{"formula": "hydroxylated monoclinic HfO2(001), with 7.6 bridging OH per nm²", "case": "F atom (bonded to H, and to Hf of the surface; donating an H bond to O) of intact adsorbed HF, coverage 0.95 per nm²", "xc": "r2SCAN ΔSCF on r2SCAN+rVV10 geometries", "remark": "not checked against measurements; at best metastable, as a reacted form is lower", "F 1s XPS chemical shift referenced to the F atom bonded to H in the free HF molecule [eV]": -2.99, "F 1s BE shift, initial-state part (reference: F bonded to H in gas-phase HF) [eV]": -0.09, "core-hole screening part of the F 1s CLS relative to F bonded to H in an isolated HF molecule [eV]": -2.90}
{"formula": "(0001)-oriented β-Si3N4 with surface concentrations of 6.0 × 10¹⁴ NH2/cm² and 6.0 × 10¹⁴ NH/cm²", "case": "F atom (in C5HF6O2, which has no bond to the surface; bonded to C; one of 6 alike) of reacted hexafluoroacetylacetone (enol) (split into C5HF6O2 (with no bond to the surface) and H (on N)), θ = 0.67 nm⁻²", "xc": "r2SCAN ΔSCF on r2SCAN+rVV10 geometries", "remark": "not checked against measurements; other products may be lower", "F 1s chemical shift relative to F bonded to C in gas-phase Hhfac, mean over 6 alike atoms [eV]": -2.47, "initial-state part of the F 1s shift (relative to F bonded to C in gaseous Hhfac, a mean over 6 such atoms) [eV]": -1.74, "final-state (screening) part of the F 1s shift (relative to F bonded to C in gaseous Hhfac, a mean over 6 such atoms) [eV]": -0.73}
{"formula": "bare hexagonal La2O3(0001)", "case": "F atom (in F5Mo; bonded to Mo, and to 2 La of the surface; F-Mo 2.07 Å, F-surface La 2.70 to 2.71 Å) of reacted MoF6 (split into F5MoO (with O from the slab, on La) and F (on La)), coverage 0.83 per nm²", "xc": "HSE06 ΔSCF on r2SCAN+rVV10 geometries", "remark": "not checked against measurements; other products may be lower; a little less sure, as it converged slowly", "F 1s XPS chemical shift referenced to the F atom bonded to Mo in the free MoF6 molecule [eV]": -3.41}